At the r²SCAN+rVV10 with HSE06 band edges level, a trigonal Ce₂N₂Se(011̄1)/cubic MgSe(100) junction shows a valence band offset ΔE_v (positive if lower in the substrate) of -0.0242 eV and a conduction band offset ΔE_c (positive if lower in the substrate) of -0.686 eV.
According to r²SCAN+rVV10 with HSE06 band edges, an orthorhombic InPO₄(010)/hexagonal ZnO(101̄0) junction has a valence band offset ΔE_v (positive if lower in the substrate) of -0.111 eV and a conduction band offset ΔE_c (positive if lower in the substrate) of 1.90 eV.
According to r²SCAN+rVV10, a rhombohedral Bi(011̄2)/cubic NbRuSb(110) stack has a minimum interfacial distance of 2.71 Å and a potential step due to the interface dipole of -0.144 eV.
According to r²SCAN+rVV10 with HSE06 band edges, I-43m Li3NbO4(100) on R-3m KErS2(10-14) (remark: 4f levels left out) has a valence band offset ΔE_v (positive if lower in the substrate) of -2.57 eV and a conduction band offset ΔE_c (positive if lower in the substrate) of -0.288 eV.
According to r²SCAN+rVV10 with HSE06 band edges, a trigonal Ti₃O(101̄0)/orthorhombic ZnSiN₂(100) stack (remark: this method failed a lab check: a barrier's change between two metals on one substrate) has an electron injection barrier of 1.53 eV and a hole injection barrier of 3.35 eV.
At the r²SCAN+rVV10 with HSE06 band edges level, an orthorhombic YF₃(010)/cubic Si(110) junction, coincidence cell 2 shows a valence band offset ΔE_v (positive if lower in the substrate) of -6.51 eV and a conduction band offset ΔE_c (positive if lower in the substrate) of 2.69 eV.
According to r²SCAN+rVV10 with HSE06 band edges, P-4m2 CdZnTe2(100) [zincblende (110)] on I-42d CuInS2(110) has a valence band offset ΔE_v (positive if lower in the substrate) of 0.0543 eV and a conduction band offset ΔE_c (positive if lower in the substrate) of 0.395 eV.
At the r²SCAN+rVV10 with HSE06 band edges level, a cubic LaSe(100)/trigonal SrMg₂N₂(0001) stack (remark: this method failed a lab check: a barrier's change between two metals on one substrate) shows an electron injection barrier of 0.412 eV and a hole injection barrier of 2.53 eV.
According to r²SCAN+rVV10, an orthorhombic MgSiN₂(120)/α-BiTaO₄(100) stack, coincidence cell 2 has a W_sep of 2.56 J m⁻² and a minimum interfacial distance of 1.67 Å.
At the r²SCAN+rVV10 with HSE06 band edges level, a fcc Cu(100)/hexagonal MoTe₂(0001) stack (remark: this method failed a lab check: a barrier's change between two metals on one substrate) shows an electron injection barrier of 0.337 eV and a hole injection barrier of 0.872 eV.
According to r²SCAN+rVV10, a rock-salt NdSb(100)/cubic CoSi₂(111) stack has a W_sep of 1.57 J m⁻², a minimum interfacial distance of 2.73 Å and a contact potential difference V_CPD of -1.24 eV.
According to r²SCAN+rVV10, Fm-3m HfN(100) on P21 HfZrO4(001) [ferroelectric hafnia (100)] has a minimum interfacial distance of 2.05 Å and a potential step due to the interface dipole of -1.63 eV.
According to HSE06 + SOC, an In₀.₃₁₂₅Ga₀.₆₈₇₅P/GaAs heterostructure (substrate: AlAs(001)) has a conduction band offset ΔE_c (positive if lower in the first layer) of -0.268 eV, a valence band offset ΔE_v (positive if lower in the second layer) of -0.385 eV, a computed band gap of the first layer of 1.92 eV and a computed band gap of the second layer of 1.27 eV.
At the r²SCAN+rVV10 with HSE06 band edges level, a SiO₂(100) [I4̄2d]/rhombohedral CaMgC₂O₆(101̄4) junction shows a valence band offset ΔE_v (positive if lower in the substrate) of -0.998 eV and a conduction band offset ΔE_c (positive if lower in the substrate) of -0.368 eV.
According to r²SCAN+rVV10, a hexagonal La(0001)/tetragonal WSi₂(001) stack, coincidence cell 2 has a W_sep of 3.50 J m⁻², a minimum interfacial distance of 2.90 Å and a contact potential difference V_CPD of -1.24 eV.
According to r²SCAN+rVV10, a tetragonal Cr₅B₃(112)/cubic TaN(100) stack has a W_sep of 4.15 J m⁻², a minimum interfacial distance of 1.96 Å and a contact potential difference V_CPD of 2.00 eV.